Simulation summary

At the HSE06 level, Tl3La2BiS6 in #12 shows a theoretical band gap of 1.85 eV.
According to HSE06, CH3N5 in #19 has a theoretical band gap of 4.94 eV.
According to HSE06, Rb2Cu(SO4)2·6H2O in #14 has a theoretical band gap of 4.55 eV.
According to HSE06, Y2MgSe3 in #139 has a theoretical band gap of 0.00 eV.
At the r2SCAN level, CsAuF3 in #12 shows a theoretical band gap of 1.30 eV.
At the HSE06 level, C14H20CuN4O12Zn in #2 shows a theoretical band gap of 2.62 eV.
According to HSE06, NiFe2Se4 in #8 has a theoretical band gap of 0.21 eV.
At the HSE06 level, Ca4TcN5 in I4 shows a theoretical band gap of 1.94 eV.
At the HSE06 level, BaLaAsO in #26 shows a theoretical band gap of 1.02 eV.
According to HSE06, Na2Li2TcO4 in #12 has a theoretical band gap of 3.05 eV.
In the lab, Na4MnGe2Se6 (monoclinic) shows a band gap of 1.95 eV. At the r2SCAN level, Na4MnGe2Se6 in #5 shows a theoretical band gap of 1.97 eV.
At the HSE06 level, AgAl2Te3Br in #8 shows a theoretical band gap of 2.11 eV.
According to HSE06, ScAlF6 in Fm-3m has a theoretical band gap of 9.22 eV.
According to HSE06, Fr2NiH6 in Fm-3m has a theoretical band gap of 4.49 eV.
At the HSE06 level, ZnCrIrO6 in #102 shows a theoretical band gap of 0.29 eV.
At the r2SCAN level, Pt8Zn in #139 shows a theoretical band gap of 0.00 eV.
According to HSE06, MnGaF5 in #15 has a theoretical band gap of 4.92 eV.
According to HSE06, Fe2O(PO4) in C2/c has a theoretical band gap of 0.82 eV.
According to r2SCAN+rVV10, RbTl2UTe4 in #10 has a theoretical band gap of 0.00 eV.
At the HSE06 level, SrLaMnSnO6 in #1 shows a theoretical band gap of 2.23 eV.
At the HSE06 level, PmTm3S6 in P21/m (remark: 4f levels left out) shows a theoretical band gap of 1.81 eV.
At the HSE06 level, NaAlTi3O8 in #8 shows a theoretical band gap of 4.27 eV.
At the HSE06 level, SrAg2O3 in #59 shows a theoretical band gap of 0.00 eV.
According to HSE06, Ca5MnP4 in Cm has a theoretical band gap of 2.01 eV.